Simulation summary

We ran MACE-MPA-0 (machine-learned potential) on Au2 Nb1 Zr5 [P-4m2] and found that its enthalpy of formation is -0.3 eV per atom.